Simulation summary

* α-quartz SiO₂(0001), fully dehydroxylated, Si–O–Si bridged, etch step (*O)2SiF2 + HF(g) → (*O)SiF3 + *OH (HF breaking the Si-O back bond; once the site has reacted with 2 HF), cell area 1.44 nm²: transition-state theory on RPBE//r2SCAN+rVV10 (remark: r2SCAN+rVV10 missed its lab check on barriers) decadic logarithm of the barrier-crossing frequency per vacant site in s⁻¹ from the gas at 1 Torr and 25 °C -17.1, decadic logarithm of the barrier-crossing frequency per vacant site in s⁻¹ from the gas at 1 Torr and 250 °C -9.1, decadic logarithm of the barrier-crossing frequency per vacant site in s⁻¹ from the gas at 1 Torr and 600 °C -4.7
* Si(111), with one Br on each top Si atom, etch step (*Si)3SiBr + HCl(g) → (*Si)2SiBrCl + *SiH (HCl breaking the Si-Si back bond), 1.15 nm² cell: transition-state theory on r2SCAN+rVV10 (remark: this method missed its lab check on barriers) decadic logarithm of the barrier-crossing frequency per vacant site in s⁻¹ from the gas at 1 Torr and 25 °C -57.5, decadic logarithm of the barrier-crossing frequency per vacant site in s⁻¹ from the gas at 1 Torr and 250 °C -31.9, decadic logarithm of the barrier-crossing frequency per vacant site in s⁻¹ from the gas at 1 Torr and 600 °C -18.2, log₁₀ of the surface reaction rate constant k (s⁻¹) from the adsorbed state at 25 °C -51.7, log₁₀ of the surface reaction rate constant k (s⁻¹) from the adsorbed state at 250 °C -25.1